Simulation summary

## HfCaLi2F8 in I-4, #82, electron transport
HSE06+SOC results
remark: The electrons are so heavy that they may hop rather than move in bands, which the calculation assumes
600 K Seebeck coefficient when doped to 1e+18 carriers per cubic centimeter: -820 uV/K
600 K Seebeck coefficient when doped to 1e+19 carriers per cubic centimeter: -622 uV/K
600 K Seebeck coefficient when doped to 1e+20 carriers per cubic centimeter: -423 uV/K
600 K Seebeck coefficient when doped to 1e+21 carriers per cubic centimeter: -219 uV/K

## Ag2GeTe3 in Cc, #9, electron transport
HSE06+SOC results
600 K Seebeck coefficient when doped to 1e+18 carriers per cubic centimeter: -245 uV/K
600 K Seebeck coefficient when doped to 1e+19 carriers per cubic centimeter: -164 uV/K
600 K Seebeck coefficient when doped to 1e+20 carriers per cubic centimeter: -130 uV/K

## NbOBr3 in P-421m, #113, electron transport
r²SCAN+SOC results
remark: The electrons are so heavy that they may hop rather than move in bands, which the calculation assumes
600 K Seebeck coefficient when doped to 1e+18 carriers per cubic centimeter: -758 uV/K
600 K Seebeck coefficient when doped to 1e+19 carriers per cubic centimeter: -560 uV/K
600 K Seebeck coefficient when doped to 1e+20 carriers per cubic centimeter: -362 uV/K
600 K Seebeck coefficient when doped to 1e+21 carriers per cubic centimeter: -170 uV/K

## Zn4OF6 in P42/nmc, holes
r²SCAN+SOC results
600 K Seebeck coefficient when doped to 1e+18 carriers per cubic centimeter: 837 uV/K
600 K Seebeck coefficient when doped to 1e+19 carriers per cubic centimeter: 639 uV/K
600 K Seebeck coefficient when doped to 1e+20 carriers per cubic centimeter: 441 uV/K
600 K Seebeck coefficient when doped to 1e+21 carriers per cubic centimeter: 244 uV/K

## AgLaBaSe3 in Cmcm, #63, positive charge carriers (holes)
r²SCAN+SOC results
600 K Seebeck coefficient when doped to 1e+18 carriers per cubic centimeter: 617 uV/K
600 K Seebeck coefficient when doped to 1e+19 carriers per cubic centimeter: 420 uV/K
600 K Seebeck coefficient when doped to 1e+20 carriers per cubic centimeter: 232 uV/K
600 K Seebeck coefficient when doped to 1e+21 carriers per cubic centimeter: 90 uV/K

## AgGeBO4 in I-4, electrons
r²SCAN+SOC results
600 K Seebeck coefficient when doped to 1e+18 carriers per cubic centimeter: -468 uV/K
600 K Seebeck coefficient when doped to 1e+19 carriers per cubic centimeter: -274 uV/K
600 K Seebeck coefficient when doped to 1e+20 carriers per cubic centimeter: -107 uV/K

## InGaTeO6 in P-31c, electrons
HSE06+SOC results
600 K Seebeck coefficient when doped to 1e+18 carriers per cubic centimeter: -411 uV/K
600 K Seebeck coefficient when doped to 1e+19 carriers per cubic centimeter: -220 uV/K
600 K Seebeck coefficient when doped to 1e+20 carriers per cubic centimeter: -73 uV/K

## La2HfN2Se2 in I4/mmm, electrons
HSE06+SOC results
600 K Seebeck coefficient when doped to 1e+18 carriers per cubic centimeter: -546 uV/K
600 K Seebeck coefficient when doped to 1e+19 carriers per cubic centimeter: -348 uV/K
600 K Seebeck coefficient when doped to 1e+20 carriers per cubic centimeter: -159 uV/K
600 K Seebeck coefficient when doped to 1e+21 carriers per cubic centimeter: -55 uV/K

## Cd4Te3S in Pmm2, #25, positive charge carriers (holes)
r²SCAN+SOC results
remark: The undoped crystal's own electrons and holes change the coefficient by 10 μV/K or more up to 10¹⁸ per cm³ at 900 K, and the second set's often at heavier doping and lower temperature too. Those values hang on the gap, and on giving electrons and holes the same relaxation time. r2SCAN usually makes a gap too narrow. HSE06 gives these bands a gap of 1.15 eV
600 K Seebeck coefficient when doped to 1e+18 carriers per cubic centimeter: 554 uV/K
600 K Seebeck coefficient when doped to 1e+19 carriers per cubic centimeter: 360 uV/K
600 K Seebeck coefficient when doped to 1e+20 carriers per cubic centimeter: 183 uV/K
600 K Seebeck coefficient when doped to 1e+21 carriers per cubic centimeter: 54 uV/K

## CuTaF6 in R-3, holes
HSE06+SOC results
remark: The holes are so heavy that they may hop rather than move in bands, which the calculation assumes
600 K Seebeck coefficient when doped to 1e+18 carriers per cubic centimeter: 896 uV/K
600 K Seebeck coefficient when doped to 1e+19 carriers per cubic centimeter: 697 uV/K
600 K Seebeck coefficient when doped to 1e+20 carriers per cubic centimeter: 498 uV/K
600 K Seebeck coefficient when doped to 1e+21 carriers per cubic centimeter: 299 uV/K

## Ag2PdS in Cmcm, #63, positive charge carriers (holes)
HSE06+SOC results
600 K Seebeck coefficient when doped to 1e+18 carriers per cubic centimeter: 2 uV/K
600 K Seebeck coefficient when doped to 1e+19 carriers per cubic centimeter: 2 uV/K
600 K Seebeck coefficient when doped to 1e+20 carriers per cubic centimeter: 3 uV/K
600 K Seebeck coefficient when doped to 1e+21 carriers per cubic centimeter: 12 uV/K

## chlorspodiosite (Ca2PO4Cl), electron transport
r²SCAN+SOC results
600 K Seebeck coefficient when doped to 1e+18 carriers per cubic centimeter: -509 uV/K
600 K Seebeck coefficient when doped to 1e+19 carriers per cubic centimeter: -314 uV/K
600 K Seebeck coefficient when doped to 1e+20 carriers per cubic centimeter: -137 uV/K
600 K Seebeck coefficient when doped to 1e+21 carriers per cubic centimeter: -42 uV/K

## MoLi6N4 in P42/nmc, #137, electron transport
HSE06+SOC results
600 K Seebeck coefficient when doped to 1e+18 carriers per cubic centimeter: -720 uV/K
600 K Seebeck coefficient when doped to 1e+19 carriers per cubic centimeter: -522 uV/K
600 K Seebeck coefficient when doped to 1e+20 carriers per cubic centimeter: -326 uV/K
600 K Seebeck coefficient when doped to 1e+21 carriers per cubic centimeter: -148 uV/K

## RhSi in P21/c, #14, electron transport
r²SCAN+SOC results
remark: The undoped crystal's own electrons and holes change the coefficient by 10 μV/K or more up to 10²¹ per cm³ at 300 K, up to 10²¹ at 600 K and up to 10²¹ at 900 K, and the second set's often at heavier doping and lower temperature too. Those values hang on the overlap, and on giving electrons and holes the same relaxation time. HSE06 gives these bands no gap
600 K Seebeck coefficient when doped to 1e+18 carriers per cubic centimeter: -14 uV/K
600 K Seebeck coefficient when doped to 1e+19 carriers per cubic centimeter: -15 uV/K
600 K Seebeck coefficient when doped to 1e+20 carriers per cubic centimeter: -20 uV/K
600 K Seebeck coefficient when doped to 1e+21 carriers per cubic centimeter: -53 uV/K

## TiBa2Si2O8 in P4bm, #100, positive charge carriers (holes)
r²SCAN+SOC results
600 K Seebeck coefficient when doped to 1e+18 carriers per cubic centimeter: 804 uV/K
600 K Seebeck coefficient when doped to 1e+19 carriers per cubic centimeter: 605 uV/K
600 K Seebeck coefficient when doped to 1e+20 carriers per cubic centimeter: 407 uV/K
600 K Seebeck coefficient when doped to 1e+21 carriers per cubic centimeter: 207 uV/K

## TaLiO2 in P63/mmc, #194, electron transport
HSE06+SOC results
600 K Seebeck coefficient when doped to 1e+18 carriers per cubic centimeter: -732 uV/K
600 K Seebeck coefficient when doped to 1e+19 carriers per cubic centimeter: -534 uV/K
600 K Seebeck coefficient when doped to 1e+20 carriers per cubic centimeter: -340 uV/K
600 K Seebeck coefficient when doped to 1e+21 carriers per cubic centimeter: -165 uV/K